Relaxed structures from a DFT study of AlH3(N(CH3)3) adsorbed on Rh(111) precovered with 9.9 F per nm²

They can include metastable forms and reference structures, such as a clean host or a free molecule. Learned potentials proposed many of the starting structures, and made any amorphous part.

A slab (AlC3F10H12NRh64), relaxed in rev-vdW-DF2 with the first 32 atoms held:
91
Lattice="10.7803 0 0 -5.3901 9.336 0 0 0 25" pbc="T T F"
Rh 0 1.556 6
Rh 2.695 1.556 6
Rh 5.39 1.556 6
Rh 8.085 1.556 6
Rh -1.347 3.89 6
Rh 1.347 3.89 6
Rh 4.043 3.89 6
Rh 6.738 3.89 6
Rh -2.695 6.224 6
Rh 0 6.224 6
Rh 2.695 6.224 6
Rh 5.39 6.224 6
Rh -4.043 8.558 6
Rh -1.348 8.558 6
Rh 1.348 8.558 6
Rh 4.043 8.558 6
Rh 1.347 0.778 8.2
Rh 4.043 0.778 8.2
Rh 6.738 0.778 8.2
Rh 9.433 0.778 8.2
Rh 0 3.112 8.2
Rh 2.695 3.112 8.2
Rh 5.39 3.112 8.2
Rh 8.085 3.112 8.2
Rh -1.347 5.446 8.2
Rh 1.347 5.446 8.2
Rh 4.043 5.446 8.2
Rh 6.738 5.446 8.2
Rh -2.695 7.78 8.2
Rh 0 7.78 8.2
Rh 2.695 7.78 8.2
Rh 5.39 7.78 8.2
Rh 5.39 0.006 10.34
Rh 8.076 0.005 10.343
Rh 6.732 2.331 10.34
Rh 6.735 7.004 10.347
Rh 2.708 0.007 10.396
Rh 10.756 0.007 10.396
Rh 4.047 2.331 10.371
Rh 9.415 2.328 10.373
Rh -0.011 4.674 10.446
Rh 5.39 4.653 10.396
Rh 8.075 4.651 10.39
Rh -1.338 7.02 10.39
Rh 1.344 7.02 10.373
Rh 4.024 7.019 10.396
Rh 1.341 2.327 10.45
Rh 2.697 4.677 10.45
Rh 5.399 1.551 12.483
Rh 8.068 1.553 12.488
Rh 1.345 3.892 12.523
Rh 6.738 3.912 12.54
Rh -1.366 8.547 12.54
Rh 1.341 8.575 12.488
Rh 4.055 8.551 12.539
Rh -0.016 1.503 12.572
Rh 2.706 1.502 12.567
Rh -1.399 3.907 12.559
Rh 4.096 3.908 12.567
Rh -2.664 6.206 12.555
Rh 5.365 6.211 12.553
Rh -0.041 6.261 12.56
Rh 2.733 6.264 12.572
Rh -4.044 8.587 12.553
F 6.74 0.776 14.102
F 0.023 3.077 14.114
F 2.745 3.084 14.11
F 1.387 5.443 14.114
F 3.646 0.552 14.249
H -2.457 6.088 14.179
H 5.15 6.099 14.18
H -4.058 8.829 14.179
F 9.838 0.575 14.255
F 5.389 3.572 14.251
F 8.161 3.558 14.255
F -0.352 7.491 14.257
F 3.071 7.531 14.254
Al -4.041 7.002 14.383
N -4.026 6.995 16.324
H 5.913 5.035 16.406
H 7.696 5.081 16.401
H 4.628 7.137 16.435
H -1.907 7.245 16.388
H 5.48 8.704 16.423
H -2.838 8.766 16.413
C 6.792 5.572 16.788
C -2.808 7.732 16.786
C 5.512 7.675 16.807
H 6.796 5.553 17.889
H -2.782 7.73 17.886
H 5.51 7.683 17.908

A slab (AlC3F10H12NRh64), relaxed in rev-vdW-DF2 with the first 32 atoms held:
91
Lattice="10.7803 0 0 -5.3901 9.336 0 0 0 25" pbc="T T F"
Rh 0 1.556 6
Rh 2.695 1.556 6
Rh 5.39 1.556 6
Rh 8.085 1.556 6
Rh -1.347 3.89 6
Rh 1.347 3.89 6
Rh 4.043 3.89 6
Rh 6.738 3.89 6
Rh -2.695 6.224 6
Rh 0 6.224 6
Rh 2.695 6.224 6
Rh 5.39 6.224 6
Rh -4.043 8.558 6
Rh -1.348 8.558 6
Rh 1.348 8.558 6
Rh 4.043 8.558 6
Rh 1.347 0.778 8.2
Rh 4.043 0.778 8.2
Rh 6.738 0.778 8.2
Rh 9.433 0.778 8.2
Rh 0 3.112 8.2
Rh 2.695 3.112 8.2
Rh 5.39 3.112 8.2
Rh 8.085 3.112 8.2
Rh -1.347 5.446 8.2
Rh 1.347 5.446 8.2
Rh 4.043 5.446 8.2
Rh 6.738 5.446 8.2
Rh -2.695 7.78 8.2
Rh 0 7.78 8.2
Rh 2.695 7.78 8.2
Rh 5.39 7.78 8.2
Rh 8.088 0.009 10.337
Rh 6.734 2.339 10.339
Rh 2.705 0.005 10.388
Rh 10.759 0.006 10.412
Rh 1.34 2.318 10.416
Rh 4.042 2.323 10.406
Rh 9.425 2.335 10.427
Rh -0.011 4.659 10.409
Rh 2.687 4.686 10.362
Rh 5.38 4.673 10.393
Rh 8.074 4.669 10.377
Rh -4.032 7.007 10.361
Rh -1.337 7.01 10.378
Rh 1.342 7.011 10.374
Rh 4.064 7.007 10.37
Rh -0.001 9.324 10.381
Rh 5.393 1.57 12.524
Rh 8.075 1.577 12.521
Rh 1.366 3.909 12.541
Rh 4.018 3.917 12.54
Rh 6.688 3.872 12.518
Rh -2.692 6.244 12.542
Rh 0.006 6.21 12.538
Rh 2.71 6.229 12.505
Rh 1.346 8.55 12.497
Rh 2.705 1.544 12.559
Rh -0.029 1.578 12.58
Rh -1.366 3.9 12.573
Rh 5.425 6.209 12.566
Rh -4.017 8.559 12.583
Rh -1.331 8.558 12.566
Rh 4.04 8.558 12.57
H 5.484 8.429 13.654
F 6.78 1.009 14.114
H -2.43 6.646 14.076
F 2.849 7.721 14.143
H -3.617 8.827 14.071
F 2.722 4.257 14.187
F -0.226 1.649 14.499
F 2.813 1.612 14.474
F 0.271 6.153 14.455
F -1.048 8.638 14.483
F 6.539 3.692 14.741
F -1.797 4.223 14.681
F 5.927 6.118 14.789
Al 7.461 5.177 14.865
H -2.277 7.752 16.15
H -0.792 5.85 16.483
H -4.031 7.588 16.499
N -2.906 5.792 16.715
C -3.025 7.281 16.805
H -1.428 4.311 17.119
C -1.532 5.401 17.157
H 5.855 5.456 17.287
H 6.953 4.066 17.55
C 6.861 5.159 17.609
H -2.842 7.59 17.846
H -1.378 5.76 18.187
H 7.031 5.487 18.646

A slab (AlC3F10H12NRh64), relaxed in rev-vdW-DF2 with the first 32 atoms held:
91
Lattice="10.7803 0 0 -5.3901 9.336 0 0 0 25" pbc="T T F"
Rh 0 1.556 6
Rh 2.695 1.556 6
Rh 5.39 1.556 6
Rh 8.085 1.556 6
Rh -1.347 3.89 6
Rh 1.347 3.89 6
Rh 4.043 3.89 6
Rh 6.738 3.89 6
Rh -2.695 6.224 6
Rh 0 6.224 6
Rh 2.695 6.224 6
Rh 5.39 6.224 6
Rh -4.043 8.558 6
Rh -1.348 8.558 6
Rh 1.348 8.558 6
Rh 4.043 8.558 6
Rh 1.347 0.778 8.2
Rh 4.043 0.778 8.2
Rh 6.738 0.778 8.2
Rh 9.433 0.778 8.2
Rh 0 3.112 8.2
Rh 2.695 3.112 8.2
Rh 5.39 3.112 8.2
Rh 8.085 3.112 8.2
Rh -1.347 5.446 8.2
Rh 1.347 5.446 8.2
Rh 4.043 5.446 8.2
Rh 6.738 5.446 8.2
Rh -2.695 7.78 8.2
Rh 0 7.78 8.2
Rh 2.695 7.78 8.2
Rh 5.39 7.78 8.2
Rh 8.085 0.017 10.343
Rh 4.053 7.011 10.342
Rh 5.396 0.016 10.398
Rh 1.325 2.33 10.408
Rh 4.039 2.328 10.431
Rh 6.752 2.339 10.421
Rh -1.356 2.354 10.377
Rh -2.69 4.667 10.389
Rh 0.002 4.676 10.405
Rh 2.707 4.665 10.415
Rh 5.409 4.656 10.378
Rh -1.343 6.999 10.364
Rh 1.359 7.018 10.415
Rh 6.722 6.981 10.378
Rh -2.709 9.327 10.364
Rh 5.369 9.332 10.377
Rh -0.016 1.557 12.531
Rh 8.121 1.589 12.544
Rh 1.344 3.892 12.549
Rh 0.002 6.245 12.544
Rh 2.688 6.218 12.511
Rh 5.411 6.237 12.528
Rh -1.377 8.549 12.498
Rh 4.056 8.541 12.505
Rh 1.308 8.569 12.524
Rh 2.619 1.51 12.552
Rh 5.333 1.54 12.609
Rh 4.04 3.833 12.571
Rh -1.337 3.917 12.562
Rh 6.772 3.922 12.553
Rh -2.669 6.241 12.594
Rh -4.055 8.551 12.587
F 4.081 5.431 14.07
H -2.332 5.99 14.147
F 2.861 7.828 14.102
H -4.353 8.888 14.132
F 6.418 0.551 14.182
F 9.517 1.158 14.172
F 4.614 2.656 14.217
F 1.506 4.006 14.439
F 2.32 1.425 14.482
F -1.296 3.876 14.475
F 6.789 4.016 14.47
F 0.174 6.433 14.467
Al -3.668 7.197 14.716
H -0.655 8.102 15.238
H 3.739 0.278 15.413
H 5.877 6.572 15.484
C -1.326 8.679 15.885
N -2.525 7.852 16.219
H -1.381 6.053 16.274
H 1.663 0.228 16.585
H -0.783 8.915 16.814
C -2.084 6.603 16.917
H -2.958 5.975 17.138
C -3.423 8.646 17.108
H -4.307 8.05 17.37
H -1.579 6.875 17.857
H -2.875 8.917 18.024
